First-principles data

* oxygen vacancy with incorporated nitrogen near the interface between amorphous HfO2 and the amorphous InGa3Zn2O8 beneath it, at a depth of 1.0 Å in amorphous HfO2 from interface 1: r2SCAN (remark: one site in one model; one charge is only metastable; includes a wider rearrangement of the stack; the same calculation in HSE06 missed its lab check) (+3/+2) charge transition level above the VBM of amorphous InGa3Zn2O8 1.74 eV
* zinc-blende ZnSe (space group F-43m), Fe on Zn's site: DD-RSH-CAM nearest-neighbour Fe–Se distance, charge state 0 2.50 angstrom, magnitude of the Fe displacement from its lattice site for defect charge 0 0.02 angstrom
* Y4Rh9Si5 (space group R-3m), r2SCAN structure: LAK specific Sharvin conductance, (0001) plane 0.496 ×10¹⁵ S/m², specific Sharvin conductance, (10-10) plane 0.273 ×10¹⁵ S/m², specific Sharvin conductance, (11-20) plane 0.273 ×10¹⁵ S/m², specific Sharvin conductance, (10-11) plane 0.278 ×10¹⁵ S/m²
* In-Ga-Zn oxide (amorphous, 1:3:6 metal atomic ratio), O atom (bonded to 1 In, 1 Ga and 2 Zn; 2.99 Å from the defect) at an O vacancy (charge 0; the missing O was bonded to 1 In, 2 Ga and 1 Zn; nearest metals Ga at 1.7 Å, Ga at 1.7 Å, Zn at 1.8 Å, In at 2.7 Å and Ga at 3.2 Å): r2SCAN (remark: such values missed their lab check; a learned potential made the glass) ¹⁷O QCC (C_Q) 1.35 MHz, quadrupolar asymmetry 0.59
* bare silicon (001) surface with a 2×1 reconstruction, band of the bend of GeH bonded to Ge and two Si (2 modes per cell) at the reacting site after the step SiH2Cl2(g) → SiHCl2* + H* (at the two atoms of one dimer (bare Ge and bare Ge)), 2.4 nm² surface cell: r²SCAN+rVV10 (remark: not checked against measurements; this method's intensities are noisy on Si and Ge, and weak ones by twofold or more; the product may have lower forms) surface-normal component of the infrared intensity per cell 0.7 km/mol
* ordered Hf0.5Zr0.5O2 (space group #7), O vacancy defect, 2Hf+2Zr-coordinated O site (mean 2.19 Å), net spin polarization 1 μB in the -1 charge state and 0 μB in the -2 charge state: HISS (remark: such values missed their lab check) vertical optical ionization energy, electron to the conduction band, initial charge state -2 1.29 eV
* bare cubic TaN(100), distorted, reaction MoO2Cl2 → MoOCl2* + O*, surface cell area 1.54 nm²: r²SCAN+rVV10 (remark: not checked against measurements; a structure isn't fully relaxed; other bonds change too; the ideal slab's distortion is peculiar to this cell; the product is barely a minimum) energy of the adsorbed products relative to the separated reactants -5.43 eV
* Hf0.5Zr0.5O2 (Pca2₁), coherently strained (111) film, +1% biaxial, disorder represented by one Hf16Zr16O64 quasirandom cell, single ferroelectric domain, 1-axis long, 3-axis parallel to the fluorite-referenced polarization: LDA (remark: not checked against measurements) stiffness matrix element C11 393 GPa, stiffness matrix element C22 400 GPa, stiffness matrix element C33 386 GPa, stiffness matrix element C23 131 GPa, stiffness matrix element C13 121 GPa, stiffness matrix element C12 154 GPa
* a-HfO2/a-SiO2 between TiN(001) electrodes with 1.7 extra O atoms per nm², O atom (bonded to 1 H at 0.99 Å, 1 Si at 1.67 Å and 1 Ti at 2.19 Å; bonded to the added H; 2.1 Å into the amorphous SiO2 from the electrode's outer plane) at interstitial H (2.3 Å into the amorphous SiO2 from the electrode's outer plane) in a stack: r²SCAN ΔSCF (remark: atoms' shifts narrowly missed their lab check; one small model of the interface; the oxide's binding energies are probably too high) BE(O 1s) from the Fermi level after calibration against a single measured line 533.24 eV
* amorphous oxide of In and Zn in the atomic ratio 5:1, O atom (bonded to 4 In at 2.09 to 2.40 Å) (the higher in coupling of 2 such), sample 2, generated by quenching, no defect introduced: r2SCAN (remark: such values missed their lab check; a learned potential made the glass) ¹⁷O QCC (C_Q) 4.72 MHz, quadrupolar asymmetry 0.17
* amorphous MoO3, OH coverage 4.1 nm⁻² (native MoOx model), reaction O-H* + MoOF4 → O-MoOF3* + HF, lateral cell area 1.46 nm², under 10 Pa of gas: transition-state theory on HSE06-D3(BJ)//r²SCAN+rVV10 (remark: r2SCAN+rVV10 missed its lab check on sticking probabilities; a lower path may exist; from a constrained structure, not a true saddle; one patch of a glass that a learned potential made; other bonds change too; the product isn't quite the equation's; with estimated vibrations) lg(r_net / s⁻¹) per site, competing pathways excluded, T = 150 °C -1.3, lg(r_net / s⁻¹) per site, competing pathways excluded, T = 250 °C -0.5, lg(r_net / s⁻¹) per site, competing pathways excluded, T = 350 °C 0.0, lg(r_net / s⁻¹) per site, competing pathways excluded, T = 450 °C 0.3
* the aqueous oxidation of the Si-Si bond of Si(SiH3)2(OH)-SiH3 (a cluster model of silicon) by H2O2 with F⁻, 3 further explicit waters, etchant at 1 mol/L, its parts already together, multistep oxidation: r²SCAN-D4/SMD//B3LYP-D4 (remark: this method missed its lab check) G(reactant complex) − G(separated reactants) at 25 °C 3.0 kJ/mol, ΔG at 25 °C from the separated reactants to the first transition state (Si–O bond formation with hydrogen transfer) 51.9 kJ/mol, intermediate Gibbs free energy w.r.t. reactants at infinite separation (unbroken bond, 25 °C) 49.8 kJ/mol, ΔG(25 °C) for separated reactants → TS2 (Si–Si and O–O cleavage with Si–O formation and H transfer) 46.6 kJ/mol, ΔG of the product complex vs. separated reactants (25 °C) -492.2 kJ/mol
* Co (space group #194), brittle cleavage along a (0001) sheet of Ga solutes occupying Co lattice sites, gallium sheet concentration 4.78/nm², equivalent to 1 in every 4 primitive planar cells, neutral supercell, split at an interlayer distance of 1.98 Å: PBEsol maximum atomic moment m_max at a rigid cleavage opening of 0.25 Å 1.70 μB, maximum atomic moment m_max at a rigid cleavage opening of 0.45 Å 1.73 μB, maximum atomic moment m_max at a rigid cleavage opening of 0.52 Å 1.74 μB, maximum atomic moment m_max at a rigid cleavage opening of 0.65 Å 1.75 μB, maximum atomic moment m_max at a rigid cleavage opening of 0.9 Å 1.76 μB, maximum atomic moment m_max at a rigid cleavage opening of 1.4 Å 1.77 μB
* α-GaN, interstitial W atom, overall spin moment 2 μB when the defect charge is +2, 1 μB when it is +1, metastable arrangement when it is +1: DD-r²SCAN (remark: such values missed their lab check) energy released on relaxing charge state +2 from the equilibrium geometry of charge state +1 to its own 0.60 eV, HR factor, q = +2, starting at the q = +1 geometry 18, effective harmonic phonon energy of the q = +2 potential energy curve in the +2/+1 configuration coordinate diagram 28 meV, energy released on relaxing charge state +1 from the equilibrium geometry of charge state +2 to its own 0.55 eV, HR factor, q = +1, starting at the q = +2 geometry 17, effective harmonic phonon energy of the q = +1 potential energy curve in the +2/+1 configuration coordinate diagram 27 meV
* F-terminated rutile SnO2(110) (terminal fluorine 4.7 nm⁻², bridging fluorine 4.7 nm⁻²) with HF then adsorbed at a coverage of 4.7 nm⁻², 1.29 nm² supercell: r²SCAN+rVV10 (remark: a rebuilt layer, which a real surface needn't reach; sensitive to the slab's thickness) Bader charge state (average net charge) of newly added F attached to 1 H -0.77 e, average F–H distance for added F with 1 bonded H neighbours 0.979 angstrom
* sapphire (Al2O3), C replacing O: r²SCAN with HSE06 band edges (remark: an unsure finite-size correction; the host's gap may be too narrow) (4+/0) transition level above the valence band 2.75 eV, (4+/0) transition level below the conduction band 5.36 eV
* RuF on SiF-precovered Ru(0001) (7.9 SiF/nm²), supercell area of 1.02 nm²: optB88-vdW//rev-vdW-DF2 (remark: the same calculation in rev-vdW-DF2 missed its lab check on clean surfaces; the layer rearranges into a lower form than its reference; the search may have missed a lower arrangement of the layer) E_form (ref. Ru(s), HF(g), H2(g)) 0.51 eV, shift in adsorption energy vs. the clean surface (positive if weaker) 0.40 eV
* dissociative electron capture by gaseous Ni(CO)3(PF3) to form the Ni(CO)3⁻ anion and neutral PF3: PBE0-D3(BJ)//ωB97X-D3(BJ) (remark: not checked against measurements) thermochemical threshold E_th(0 K) -0.06 eV
* gas-phase fragmentation of the SiH2(PH3)⁻ anion to SiH(PH3)⁻ and atomic hydrogen: ωB97M-V//ωB97X-D3(BJ) (remark: not checked against measurements) D(0 K) 2.64 eV
* 2H-WS2 (space group P63/mmc) with Nb replacing 4.17% of the W atoms (7.7×10²⁰ cm⁻³), layered crystal in bulk form, neutral dopant superlattice, r2SCAN+rVV10 cell parameters of the undoped host, SOC excluded: HSE06 on r²SCAN+rVV10 geometries (remark: this method missed its lab check) calculated doping-induced band gap change between the host-like band edges -0.087 eV
* an O vacancy in amorphous In-Ga-Zn oxide (In:Ga:Zn = 4:2:3), 168-atom sample no. 3, Fermi level at the conduction band minimum, against ½O2: HISS (remark: a learned potential made the glass; not checked against measurements; corrected for the glass's own relaxation) formation plus migration energy for long-range diffusion, from the lowest-energy site, charge state +2 4.40 eV
* ferroelectric orthorhombic HfO2, defect pair of Mg replacing Hf and an O vacancy defect, charge-state-specific ground-state geometry: DD-r²SCAN (remark: not checked against measurements) defect relaxation volume in charge state -2 at E_F = E_VBM -0.7 Å^3, relaxation volume of the defect with charge -2, electron chemical potential at the CBM -4.3 Å^3, dE_f/dε_∥ ((001) biaxial strain, tension positive, charge state -2, E_F = E_VBM) 9 meV/%, first derivative of the defect formation energy with respect to tensile strain, [100] uniaxial stress, q = -2, Fermi level pinned at the top of the valence band 40 meV/%
* gas-phase reaction SeEt2 → SeEt + Et: a collision-limit estimate on ωB97M(2)//PBE0-D3(BJ) (remark: not checked against measurements) log10 of an upper bound on the high-pressure rate constant in s⁻¹ at 200 °C -10.1, log10 of an upper bound on the high-pressure rate constant in s⁻¹ at 300 °C -4.8, log10 of an upper bound on the high-pressure rate constant in s⁻¹ at 400 °C -1.1
* oxygen vacancy in amorphous gallium–zinc oxide (Ga:Zn atomic ratio 5:1), 174-atom supercell, sample 7: DD-PBE0 (remark: a learned potential made the glass; not checked against measurements) E_c − E(+2/0), lowest-energy site for each charge state 0.89 eV